an adlayer of NH on Mo(321), 1.11 nm² cell by r²SCAN+rVV10//rev-vdW-DF2 → adsorbate formation energy averaged over the layer, 0.9 nm⁻², with chemical potentials set by NH3(g) and H2(g) -1.45 eV, adsorbate formation energy averaged over the layer, 3.6 nm⁻², with chemical potentials set by NH3(g) and H2(g) -1.43 eV, adsorbate formation energy averaged over the layer, 5.4 nm⁻², with chemical potentials set by NH3(g) and H2(g) -1.35 eV, adsorbate formation energy averaged over the layer, 7.2 nm⁻², with chemical potentials set by NH3(g) and H2(g) -1.28 eV, adsorbate formation energy averaged over the layer, 9.0 nm⁻², with chemical potentials set by NH3(g) and H2(g) -1.26 eV, adsorbate formation energy averaged over the layer, 10.8 nm⁻², with chemical potentials set by NH3(g) and H2(g) -1.16 eV